Calculated properties

NaLiTe [P-62m, hexagonal] was studied in r²SCAN, where its high-frequency dielectric constant ε∞ (r2SCAN) equals 4.89.

Within r²SCAN, Na2Hf3BS4 [R-3m, rhombohedral] is found to have a volume of 18.2 Å³ per atom.

NbNiB [P-62m, hexagonal] was studied in r²SCAN, where its bulk modulus equals 267 GPa.

ordered Rb0.5Na0.5FeO2 [Pc, monoclinic] was studied in PBE, where its largest atomic magnetic moment equals 3.19 μ_B, its magnetisation μ0M equals 0.00 T and its energy of the lowest non-ferromagnetic order relative to the ferromagnetic state equals -652 meV per magnetic atom.

ZrIrBe [P-62m] was studied in r²SCAN, where its formation energy per atom equals -0.84 eV atom⁻¹.

HgAu2S2 [I-42d, tetragonal] was studied in r²SCAN+rVV10, where its mass density equals 8.39 g/cc and its E_coh per atom equals 2.99 eV atom⁻¹.

Experiment gives CuSO4 (CuSO4 type, Pnma) an ordered moment of 0.8 μB (for Cu, neutron diffraction). Within r²SCAN, CuSO4 [Cmcm] is found to have a largest atomic magnetic moment of 0.72 μ_B, a magnetisation μ0M of 0.00 T and an energy of the lowest non-ferromagnetic order relative to the ferromagnetic state of -13 meV per magnetic atom.

NaSrCl3 [R-3] was studied in DD-r²SCANH with spin-orbit coupling, where its calculated bandgap equals 8.83 eV.

YBeC [P4/nmm] was studied in r²SCAN, where its total magnetic moment per atom equals 0.00 μ_B/atom.

Within r²SCAN+U+rVV10, FeOBr [P21/c, monoclinic] is found to have a volume of 21.0 Å³ per atom.

Within r²SCAN, Au3In2Sn4 [I-4m2, tetragonal] is found to have a formation energy per atom of -0.14 eV atom⁻¹.

Within HSE06, TlFeO2 [R32, rhombohedral] is found to have a calculated bandgap of 3.43 eV.

KMgInAs2 [P3m1, trigonal] was studied in HSEsol, where its calculated bandgap equals 0.62 eV.

Within PBE, BaCrCl4 [I41/a, tetragonal] is found to have a formation energy per atom of -1.73 eV atom⁻¹.

VAsO4 [Cmcm, orthorhombic] was studied in r²SCAN+U, where its mass density equals 4.54 g/cc and its formation energy with respect to competing phases equals 2 meV per atom.

K3Cr4F12 [Im-3m] was studied in r²SCAN, where its mass density equals 3.44 g/cc, its formation energy with respect to competing phases equals 37 meV per atom, its E_coh per atom equals 4.37 eV atom⁻¹ and its electronic DOS g(EF) equals 0.17 per eV per atom.

Within r²SCAN, Li5OCl3 [Cmcm] (no spin) is found to have a bulk modulus of 41 GPa.

LuVO4 [Cmcm, orthorhombic] was studied in r²SCAN+U, where its total magnetic moment per atom equals 0.00 μ_B/atom.

Within r²SCAN+rVV10, Na2Rh3As [R-3m] (remark: the magnetic order is undecided) is found to have a total magnetic moment per atom of 0.00 μ_B/atom.

Within r²SCAN+U, RbCoFe3O7 [P3, trigonal] is found to have a largest atomic magnetic moment of 3.89 μ_B, a magnetisation μ0M of 0.00 T and an energy of the lowest non-ferromagnetic order relative to the ferromagnetic state of -310 meV per magnetic atom.

Within HSEsol, Ra2SrP2 [P-3m1, trigonal] is found to have a calculated bandgap of 0.95 eV.

U3Ir3Zn3H2 [P-62m, hexagonal] was studied in r²SCAN (remark: the magnetic order is undecided), where its total magnetic moment per atom equals 0.00 μ_B/atom.

Within r²SCAN, Li3Ta3Pd2Pt4 [Cm, monoclinic] is found to have a formation energy per atom of -0.52 eV atom⁻¹.

K2RhTe2 [Immm] was studied in r²SCAN, where its formation energy per atom equals -0.78 eV atom⁻¹.